r2SCAN+rVV10 gives polar orthorhombic (Pca21) Hf0.5Zr0.5O2 with Zn on 3.12% of the cation sites and compensating vacancies on 1.56% of the O sites (clamped to the polar phase's (001) plane at 0% biaxial strain, in its own lowest orientation, one quasi-random Zr16Hf15ZnO63 cell) an effective coordination number around O of 3.4 and a mean bond length around O of 2.133 angstrom.
r2SCAN+rVV10 predicts that P42/nmc tetragonal ZrO2, Ga on 6.25% of cation sites, compensating O vacancies on 1.56% of O sites (in-plane lattice fixed to the polar phase's (001) plane at -3% biaxial strain, most stable orientation of this phase, one Zr30Ga2O63 special quasirandom structure) has an effective coordination number around O of 3.1.